First-principles data

formula  case  method  CQ(⁶⁹Ga) [MHz]  N↑ − N↓ in the atom's Voronoi cell [electrons]
wurtzite GaN  substitutional phosphorus impurity at the nitrogen site, charge +1, spin 1/2, about C1 symmetry, nucleus: Ga with 4 N at 1.92 to 1.97 Å, 4.98 Å from the atom with the most spin  r²SCAN on HSE06 geometries  9.42  0.003